crystal; space group; functional; remark; formation energy [eV per atom]
Co3RhRu; Cm, No. 8; PBEsol; -; 0.10
La2NTe; P4/nmm; HSE06; doubtful: it includes the strain energy of another functional's geometry; -1.66
ZnCuLa4; P4/mmm, No. 123; r2SCAN; -; -0.14
Ca3SiO; Pnma, No. 62; MACE-MPA-0 (machine-learned potential); -; -1.54
Y2CBrCl; P1, No. 1; r2SCAN+D3(BJ); -; -1.81
K4RbCsBr6; C2/m, No. 12; LDA; -; -2.25
PtRh2Fe; I-4m2, No. 119; vdW-DF-C09; doubtful: it includes the strain energy of another functional's geometry; -0.08
SnAu2Lu2; P42/mnm, No. 136; HSE06; doubtful: it includes the strain energy of another functional's geometry; -0.86
Co5Fe3; I4/mmm, No. 139; AM05; doubtful: it includes the strain energy of another functional's geometry; 0.05
AuBaSbTe3; P21/m, No. 11; vdW-DF2; doubtful: it includes the strain energy of another functional's geometry; -0.57
Sn3Pb5S4Se4; Pmm2, No. 25; optPBE-vdW; -; -0.59
Mo3W4C7; P-6m2, No. 187; HSE06; -; -0.20
HfPdNiAl; P63mc; PET-OMat-S (machine-learned potential); -; -0.72
Ag2CaGeF8; Cmmm, No. 65; PBEsol; -; -2.27
Li2HgSiSe4; I-42m; optB86b-vdW; doubtful: it includes the strain energy of another functional's geometry; -0.70
ordered Sn0.8Ge0.2Te; I4, No. 79; PBEsol; -; -0.24
ordered Ga0.25Al0.75P0.5Sb0.5; Cm, No. 8; HSE06; -; -0.42
Cu7Ag3; P4/mmm, No. 123; vdW-DF2; doubtful: it includes the strain energy of another functional's geometry; 0.14
ordered In0.5Ga0.25Al0.25P0.25As0.75; Fmm2, No. 42; PBEsol; -; -0.29
Au3Sc; Pmmn, No. 59; HSE06; doubtful: it includes the strain energy of another functional's geometry; -0.67
Ga2InS2Se; Cm, No. 8; rev-vdW-DF2; -; -0.58
Sn8AuNiSb10; Cmmm, No. 65; PET-OMat-S (machine-learned potential); -; 0.03
In2Al5GaSb2As6; Fmm2; LDA; doubtful: it includes the strain energy of another functional's geometry; -0.31
ordered Hf0.25Zr0.5Ti0.25O2; Imm2, No. 44; HSE06; doubtful: it includes the strain energy of another functional's geometry; -3.52
Zn4NiZr5; P4/mmm, No. 123; PBEsol; -; -0.30
Rb4K2AsP; C2/m; WC; doubtful: it includes the strain energy of another functional's geometry; -0.36
LaPdSi2; Cmcm; PBEsol; -; -0.93
ZrRuAl; Cmcm; optPBE-vdW; doubtful: it includes the strain energy of another functional's geometry; -0.64
normal spinel magnesium orthostannate; -; HSE06; -; -2.35
Ga3Al3P5As; P1, No. 1; PBEsol; -; -0.47
Mn2SrF6; P-31m, No. 162; r2SCAN+rVV10; doubtful: it includes the strain energy of another functional's geometry; -3.33
ordered TaSi1.5Ge0.5; Amm2, No. 38; r2SCAN; -; -0.30